Simulation summary

With r²SCAN, we obtain for La5Rh3 (#62) a net magnetic moment μ of 0.00 Bohr magnetons per atom.